crystal, symmetry, system, method, quadrupole coupling constant C_Q(²⁷Al) [MHz], Voronoi spin population of the atom [electrons]
theta-aluminum oxide, "C2/m, no. 12", "hafnium-vacancy pair (Hf_Al–v_O), charge 0, spin 1/2, on the Al site with 6 O at a mean 1.93 Å and the O site with 3 Al at a mean 1.79 Å, about Cs symmetry, nucleus: Al with 4 O at 1.74 to 1.80 Å, 5.07 Å from the atom with the most spin, mean of 2 alike", DD-PBE0 on HSE06 geometries, 5.38, 0.004
wurtzite aluminum nitride, -, "mercury on the aluminum site (Hg_Al), charge +1, spin 1, about Cs symmetry, nucleus: Al with 4 N at 1.87 to 1.90 Å, 3.84 Å from the atom with the most spin, mean of 2 alike", DD-PBE0 on HSE06 geometries, -3.03, 0.004